First-principles data

Compound & Space group & System & Functional & Result \\
\hline
CuGe2Sn3O6 & P4mm & - & LDA & ΔE$_f$ -1.35 eV atom⁻¹ \\
Bi$_5$SbSe$_4$Te$_5$ & Cm & - & PBE+D3 & theoretical lowest direct band-gap energy E$_{dir}$ 0.209 eV \\
Pd$_2$LiAg$_3$H$_4$ (palladium lithium silver hydride) & Amm2 & - & PET-OMat-S (machine-learned potential) & ΔE$_f$ -0.06 eV atom⁻¹ \\
ZrGeSi2O8 & Pm & - & GGA-PBEsol & average volume per atom 9.4 Å³ per atom \\
Sc$_2$InN$_3$ (scandium indium nitride) & Immm & under uniaxial strain of -1% in the [010] direction & PET-OMAD-S+D3(BJ) (machine-learned potential) & average volume per atom 11.3 Å³ per atom \\
zinc-blende AlP & F$\bar{4}$3m & biaxial ε$_∥$ = +0.8%, (111) plane & GGA-PBEsol & electron band mass 0.33 m₀ \\
MnNiP (manganese nickel phosphide) & P$\bar{6}$2m & - & PET-OMat-S (machine-learned potential) & average volume per atom 11.3 Å³ per atom \\
ZnSnO$_2$ (zinc tin oxide) & P4mm & - & rVV10 & theoretical E$_g$ 1.43 eV \\
HfRuTiN$_3$ (hafnium ruthenium titanium nitride) & P3m1 & - & MACE-MPA-0 (machine-learned potential) & lowest optical phonon frequency at Γ (imaginary shown as negative) 74.37 cm⁻¹ \\
AgSbOTe & P3m1 & - & revPBE+D3(BJ) & mean density of states in a window of roughly ±0.4 eV centred on E$_F$ 0.406 states/eV per atom \\
Ti$_2$Se$_3$Te & P3m1 & biaxial ε$_∥$ = +1%, (0001) plane & PBE+D3(BJ) & a-axis lattice constant 3.527 angstrom; lattice constant c 12.56 angstrom; mass per unit volume 5.647 g cm⁻³; mean NN distance 2.600 angstrom; minimum first-shell distance around Ti 2.527 angstrom; longest Ti bond length in the first coordination shell 2.797 angstrom \\
CrHfC$_2$ (chromium hafnium carbide) & R$\bar{3}$m & at the lattice parameters of CrNbC$_2$ & GGA-PBE & mean density of states in a window of roughly ±0.2 eV centred on E$_F$ 0.658 states/eV per atom; mean Fermi velocity ⟨v$_F$⟩ 2.870 10⁵ m/s; spin polarisation in the vicinity of the Fermi level 47.55 %; maximum local spin moment 1.478 μ_B \\